Calculated properties

AgK2Br7 in I4/mmm by PET-OMat-S (machine-learned potential) → formation energy -0.89 eV/atom
AlCsSe2 in C2/c by r²SCAN → formation energy -1.40 eV/atom
BiInO3 in Pnma by PBEsol+D3 → formation energy -1.47 eV/atom
As2Se5 in C2/m by PET-OMAD-S (machine-learned potential) (remark: doubtful: it includes the strain energy of another functional's geometry) → formation energy -0.02 eV/atom
VTi3O8 in Pm by PBEsol → formation energy -2.92 eV/atom
vacancy-ordered double perovskite MoRb2Br6 by PBEsol → formation energy -1.27 eV/atom
Al2TaZr3C2 in P-3m1 by r²SCAN → formation energy -0.71 eV/atom
NiMn2TiO6 in R3 by PBEsol → formation energy -1.89 eV/atom
Pb3Cd2S5 in C2/m by PBEsol → formation energy -0.52 eV/atom
Sn2La2Ge in Cmcm by MS1 (remark: doubtful: it includes the strain energy of another functional's geometry) → formation energy -0.73 eV/atom
ordered Cs0.5Rb0.5Na2As in Pmm2 by WC → formation energy -0.45 eV/atom
Sn2VS2Te2Se2 in C2/m by r²SCAN+D3(BJ) (remark: doubtful: it includes the strain energy of another functional's geometry) → formation energy -0.43 eV/atom
RhPd3La4 in Cm, Cc configuration by HSE06 (remark: doubtful: it includes the strain energy of another functional's geometry) → formation energy -0.95 eV/atom
FeSeO4 in Cmcm by r²SCAN+rVV10 (remark: not the ground state) → formation energy -1.00 eV/atom
ScTiCu in P4/nmm by PBEsol → formation energy -0.10 eV/atom
Al4Cu2Fe in R-3m by OFR2 (remark: doubtful: it includes the strain energy of another functional's geometry) → formation energy -0.28 eV/atom